Computed values

r²SCAN gives a neutral W vacancy defect (next to 7 Ta and 1 W) in W₃Ta₁₃ (Amm2, no. 38) (32-atom cell) a density of electronic states g(E) within roughly 0.4 eV on either side of the Fermi level of 1.085 states/eV per atom. HSEsol predicts that a neutral Ru vacancy defect in Ga₈RuZr₂ (P4/mmm, no. 123) (44-atom cell) has a density of electronic states g(E) within roughly 0.4 eV on either side of the Fermi level of 0.329 states/eV per atom. GGA-PBEsol gives Zr2V3W (R-3m) a density of electronic states g(E) within roughly 0.4 eV on either side of the Fermi level of 1.380 states/eV per atom. HSE predicts that CoRh₃Zr₄ (Pm, no. 6) has a density of electronic states g(E) within roughly 0.4 eV on either side of the Fermi level of 0.454 states/eV per atom. r2SCAN+SOC gives a Se-for-S substitution (site 1 of 4) in TaMo₂TiS₈ (P-6m2, no. 187) (12.5% Se) a density of electronic states g(E) within roughly 0.4 eV on either side of the Fermi level of 0.300 states/eV per atom. r²SCAN predicts that a Ni-for-Pd substitution in InAgPdRh (F-43m, no. 216) (1 in 8) has a density of electronic states g(E) within roughly 0.4 eV on either side of the Fermi level of 0.341 states/eV per atom. r²SCAN gives Mo₃TaSi₂Ge₆ (Pm, no. 6) a density of electronic states g(E) within roughly 0.4 eV on either side of the Fermi level of 0.210 states/eV per atom. r2SCAN+rVV10 predicts that a neutral Al vacancy (site 4 of 6) in NiAgCu2Al6 (Cm) (30-atom cell) has a density of electronic states g(E) within roughly 0.4 eV on either side of the Fermi level of 0.214 states/eV per atom. GGA-PBEsol gives NbVSi (Pnma) a density of electronic states g(E) within roughly 0.4 eV on either side of the Fermi level of 0.469 states/eV per atom. MS1 gives Si₂₇PC₄ (P1, no. 1) (far pair) (remark: doubtful: the cells may differ in a second way, such as a distortion that only some of them made, so their differences needn't come from the stated change) a density of electronic states g(E) within roughly 0.4 eV on either side of the Fermi level of 0.042 states/eV per atom. HISS predicts that a neutral Nb vacancy in Nb2CuSn (P4/mmm) (32-atom cell) has a density of electronic states g(E) within roughly 0.4 eV on either side of the Fermi level of 0.335 states/eV per atom. r²SCAN predicts that HfNbTi3C5 (R3m) has a density of electronic states g(E) within roughly 0.4 eV on either side of the Fermi level of 0.207 states/eV per atom.